At the HSEsol level, Cd5Mg3Se4Te4 (space group R3m) shows a calculated minimum direct band gap of 1.217 eV.
According to GGA-PBEsol, Cd4HgS4Te (space group Imm2, orthorhombic) (remark: doubtful: the gap is so narrow that the bands may be inverted) has a directional harmonic mean hole mass ⟨1/mh*⟩⁻¹ of 0.123 m_0.
At the r²SCAN level, Ga2BiAsO8 (space group Cmmm) shows an E_f of -1.47 eV per atom.
According to GGA-PBEsol, TaTiC2 (space group P-6m2, hexagonal) has an electronic density of states near the Fermi level (within about 0.4 eV) of 0.315 states/eV per atom.